DFT results

formula & symmetry & system & theory & remark & result & experiment \\
\hline
ordered ZrSi₁.₅Ge₂.₅ & I4̄m2 & - & PBEsol & - & density of electronic states g(E) within roughly 0.4 eV on either side of the Fermi level 0.539 states/eV per atom & - \\
ordered In₀.₂Ga₀.₈As & Imm2 & - & LDA & doubtful: the gap is so narrow that the bands may be crossed or inverted & computed bandgap energy 0.12 eV & In0.2Ga0.8As (alloy, F-43m): band gap = 1.13 eV (film, 300 K, direct; epitaxial single crystal on (100) GaAs, n = 1e17-1e18 cm-3, electroreflectance) \\
ordered Mo₀.₇₅W₀.₂₅Se₀.₅Te₁.₅ & - & nanosheet & r2SCAN & doubtful: so small a gap may close between the k-points & computed bandgap energy 0.05 eV & - \\
GaS & - & neutral S-on-Ga antisite in a sheet, 36-atom cell & HSE06@PBE & doubtful & IP 6.51 eV & - \\